Zn4TeSeS2 (Cm) by r²SCAN => ΔHf -0.79 eV atom⁻¹
niobium manganese cobalt antimonide (Nb2MnCoSb2) (R3m, #160) by LDA (remark: doubtful: it includes the strain energy of another functional's geometry) => ΔHf -0.37 eV atom⁻¹
scandium aluminum oxide (ScAl3O6) (R3, #146) by MACE-MPA-0 (machine-learned potential) => ΔHf -3.20 eV atom⁻¹
GaAsP2Se6 (P2_1, #4) by SCAN (remark: doubtful: it includes the strain energy of another functional's geometry) => ΔHf -0.08 eV atom⁻¹
intermetallic CoPtNi6 (P4/mmm, #123) by GGA-PBEsol => ΔHf -0.02 eV atom⁻¹
manganese sulfide (Mn3S4) (Fd-3m, #227) by r²SCAN (remark: not the ground state; doubtful: it includes the strain energy of another functional's geometry) => ΔHf -0.95 eV atom⁻¹
NaAg2PS4 (P-42c, #112) by MACE-MPA-0+D3(BJ) (machine-learned potential) => ΔHf -0.45 eV atom⁻¹
VGe2Sb (P3m1, #156) by optB88-vdW (remark: doubtful: it includes the strain energy of another functional's geometry) => ΔHf 0.33 eV atom⁻¹
spinel cadmium indium sulfide by optB88-vdW => ΔHf -0.79 eV atom⁻¹
GeSSe (P3m1) by PBE+D3 => ΔHf -0.20 eV atom⁻¹
vanadium molybdenum manganese carbide (VMo2Mn3C4) (Amm2, #38) by GGA-PBE => ΔHf 0.16 eV atom⁻¹
cobalt nickel silicide (CoNiSi4) (R-3m, #166) by PET-OMat-S (machine-learned potential) => ΔHf -0.42 eV atom⁻¹
B4N3As (P-6m2) by LDA => ΔHf -0.02 eV atom⁻¹
GaAl2As2Sb (P3m1, #156) by r²SCAN => ΔHf -0.41 eV atom⁻¹
mercury gallium aluminum selenide (HgGaAl4Se8) (F-43m, #216) by LDA (remark: doubtful: it includes the strain energy of another functional's geometry) => ΔHf -0.67 eV atom⁻¹
NaBaTiBiO6 (F-43m) by r²SCAN (remark: doubtful: it includes the strain energy of another functional's geometry) => ΔHf -2.30 eV atom⁻¹
tantalum titanium nitride (TaTiN2) (P-6, #174) by GGA-PBEsol => ΔHf -1.51 eV atom⁻¹
LiGa2 (P6/mmm) by GGA-PBEsol => ΔHf -0.23 eV atom⁻¹
yttrium indium nitride (Y5InN6) (C2/m, #12) by LDA (remark: doubtful: it includes the strain energy of another functional's geometry) => ΔHf -1.80 eV atom⁻¹
ZrVSi2 (Pmmm) by GGA-PBEsol => ΔHf -0.41 eV atom⁻¹
HfTaCN (P3m1, #156) by r²SCAN => ΔHf -0.85 eV atom⁻¹
Ge2S3Se (P3m1, #156) by r²SCAN+D3(BJ) => ΔHf -0.29 eV atom⁻¹
manganese germanide (Mn3Ge) (Pm-3m, #221) by GGA-PBE => ΔHf -0.04 eV atom⁻¹
gallium lutetium oxide (GaLuO3) (Imm2, #44) by r²SCAN+D3(BJ) => ΔHf -2.91 eV atom⁻¹